{"compound": "fluorinated monoclinic HfO2(001), with 7.6 bridging F per nm²", "system": "F atom (in ClF2; bonded to Cl; F-Cl 1.71 Å) of reacted ClF3 (split into ClF2 (on O) and F (on Hf)), coverage 0.95 per nm²", "method": "r2SCAN ΔSCF on r2SCAN+rVV10 geometries", "remark": "not checked against measurements; one of several forms of this termination; the surface is metastable, as it has a lower form; other products may be lower", "F 1s CLS relative to gas-phase ClF₃ (F bonded to Cl, averaged over 3 atoms) [eV]": -2.76, "initial-state F 1s core-level shift vs. F bonded to Cl in gas-phase ClF₃, averaged over 3 such atoms [eV]": -0.80, "screening-induced part of the F 1s core-level shift relative to the average of 3 F atoms bonded to Cl in free ClF₃ molecules [eV]": -1.96}
{"compound": "bare (111) surface of cubic bixbyite In₂O₃", "system": "F atom (in F5W; bonded to W; F-W 1.88 Å) of reacted WF6 (split into F5W (on In and O) and F (on In)), adsorbed at an areal density of 0.56/nm²", "method": "PBEsol ΔSCF on r2SCAN+rVV10 geometries", "remark": "not checked against measurements; other products may be lower; less sure, as electrons probably drifted into a level that the hole pulls down", "F 1s BE shift (reference: F attached to W in WF₆ vapor) [eV]": -3.07}
{"compound": "bare Co(0001)", "system": "F atom (bonded to Hf, and to Co of the surface; one of 2 alike) of intact adsorbed HfF4, coverage 1.19 per nm²", "method": "PBEsol ΔSCF on r2SCAN+rVV10 geometries", "remark": "not checked against measurements", "ΔBE(F 1s) vs. F bonded to Hf in HfF₄(g) (adsorbate-free surface work function Φ added) [eV]": -3.38}
{"compound": "hydroxylated m-ZrO₂(1̄11) slab with 4.5 bridge-bonded OH per nm² of surface", "system": "F atom (bonded to C, and to Zr of the surface) of intact adsorbed CHF3, adsorbed at an areal density of 0.75/nm²", "method": "r2SCAN ΔSCF on r2SCAN+rVV10 geometries", "remark": "not checked against measurements", "F 1s BE shift (reference: F attached to C in CHF₃ vapor) [eV]": -1.27, "F 1s CLS in the initial-state approximation, relative to F bonded to C in isolated CHF₃ molecules [eV]": 0.50, "screening contribution to the F 1s binding energy shift with respect to F bound to C in gaseous CHF₃ [eV]": -1.77}
{"compound": "α-quartz germanium dioxide", "system": "F_{O}-F_{O}, charge 0, atom: F with 1 Ge at 1.78 Å, part of the defect", "method": "HSE06 ΔSCF on r2SCAN geometries", "remark": "such values missed their lab check, which had only other elements", "F 1s core-level binding energy shift relative to substitutional F on the O site in charge state +1 [eV]": -3.37}
{"compound": "cubic Y2O3", "space_group": "Ia-3", "system": "F on O's site next to Ge on Y's site, charge -2, on the Y site with 6 O at 2.25 to 2.33 Å, atom: F with 3 Y at 2.20 to 2.38 Å and 4 O at 2.75 to 2.82 Å, part of the defect", "method": "r2SCAN ΔSCF", "remark": "such values missed their lab check, which had only other elements", "F 1s core-level binding energy shift relative to substitutional F on the O site in charge state +1 [eV]": -1.85, "initial-state contribution to the F 1s core-level shift relative to substitutional F on the O site in charge state +1 [eV]": -1.73, "final-state relaxation contribution to the F 1s BE shift (reference: F on the O sublattice at charge +1) [eV]": -0.12}
{"compound": "clean anatase TiO₂(101)", "system": "F atom (bonded to C; one of 7 alike) of intact adsorbed octafluorocyclobutane, adsorbed at an areal density of 0.86/nm²", "method": "PBEsol ΔSCF on r2SCAN+rVV10 geometries", "remark": "not checked against measurements", "F 1s BE shift (reference: F attached to C in C₄F₈ vapor) [eV]": -0.57}
{"compound": "(2×1)-reconstructed Si₀.₅Ge₀.₅(100) with each dimer atom capped by a single Cl", "system": "F atom (bonded to Si of the surface; F-surface Si 1.61 Å) of reacted F2 (split into 2 × F (on Si)), adsorbed at an areal density of 0.82/nm²", "method": "PBEsol ΔSCF on r2SCAN+rVV10 geometries", "remark": "not checked against measurements; one random arrangement of the alloy; other products may be lower", "BE(F 1s) − BE(F 1s, F bonded to F in F₂ gas) [eV]": -5.76}
{"compound": "clean (111) surface of copper", "system": "F atom (bonded to C; one of 6 alike) of intact adsorbed hexafluoroacetylacetone (enol), adsorbed at an areal density of 1.14/nm²", "method": "r2SCAN ΔSCF on r2SCAN+rVV10 geometries", "remark": "not checked against measurements", "core-level F 1s binding-energy shift (relative to F bonded to C in gaseous Hhfac, a mean over 6 such atoms, after adding the adsorbate-free surface's work function) [eV]": -2.30, "initial-state part of the F 1s shift (relative to F bonded to C in gaseous Hhfac, a mean over 6 such atoms, after adding the adsorbate-free surface's work function) [eV]": -0.34, "final-state (screening) part of the F 1s shift (relative to F bonded to C in gaseous Hhfac, a mean over 6 such atoms, after adding the adsorbate-free surface's work function) [eV]": -1.96}
{"compound": "clean (111) surface of rhodium", "system": "F atom (bonded to S, and to Rh of the surface; one of 2 alike) of intact adsorbed SF4, adsorbed at an areal density of 1.01/nm²", "method": "RPBE ΔSCF on r2SCAN+rVV10 geometries", "remark": "not checked against measurements", "EB(F 1s) plus adsorbate-free surface work function, minus EB of F bonded to S in gaseous SF₄ (F–S 1.66 Å) [eV]": -3.79}